1. PtPdTe$_{2}$Se$_{2}$ (No. 14): DFT-HSE06 theoretical band gap 0.00 eV
2. (11-20)-oriented MnNiF$_{6}$ surface (No. 148), 12.4 Å film: DFT-HSE06 theoretical band gap 0.47 eV
3. W$_{2}$S$_{3}$Te (No. 12), nanosheet, 1 layer: rVV10 theoretical band gap 1.51 eV
4. Ge$_{8}$S$_{3}$Se$_{3}$Te$_{2}$ (No. 8), nanosheet, 2 layers: DFT-HSE06 theoretical band gap 1.34 eV
5. BaHBr$_{2}$ (No. 6): DFT-HSE06 theoretical band gap 5.82 eV
6. FePd8Ni2 (C2/m): HSE12s theoretical band gap 0.00 eV
7. (001)-oriented Na$_{2}$CdSiSe$_{4}$ surface (No. 121), 9.9 Å film: DFT-HSE06 theoretical band gap 0.66 eV
8. Ru2PtGa3 (Cmmm), (010) surface, 12.7 Å film: DFT-PBEsol theoretical band gap 0.00 eV
9. (100)-oriented Ta$_{2}$MoGa$_{2}$ surface (No. 127), 13.4 Å film: DFT-PBEsol theoretical band gap 0.00 eV
10. Rb$_{3}$K$_{2}$CuP$_{2}$ (No. 166): DFT-HSE06 theoretical band gap 1.60 eV
11. YRh$_{2}$Bi$_{2}$ (No. 59): DFT-HSE06 theoretical band gap 0.00 eV
12. Ba$_{3}$AlO (No. 221): DFT-HSE06 theoretical band gap 0.00 eV
13. Sr6MgAg, (100) film, about 9 Å thick ({110} on the underlying tetragonal axes): DFT-PBEsol theoretical band gap 0.00 eV
14. (100)-oriented CaLa$_{4}$N$_{4}$ surface (No. 87), 8.2 Å film: r2SCAN+SOC theoretical band gap 0.00 eV
15. (101)-oriented RhPdBi$_{4}$ surface (No. 123), 7.7 Å film: r2SCAN+SOC theoretical band gap 0.00 eV
16. Hf3Zr2C5 (I4/mmm): DFT-HSE06 theoretical band gap 0.00 eV